First-principles data

In3AlB2N6 (space group Cm, no. 8) | r2SCAN | average electron effective mass: 0.23 m0